First-principles data

Task: estimate the RPBE//rev-vdW-DF2 result for the reaction AlH3(N(CH3)3)* → AlH2(N(CH3)3)* + H* on Ru(0001) precovered with 3.1 Me-amd per nm² (1.59 nm² cell, Me-amd: N,N'-dimethylacetamidinate) (remark: the clean surface's cell may differ in width).
Answer: energy of the transition state less that on the clean surface, both relative to the gas 3.43 eV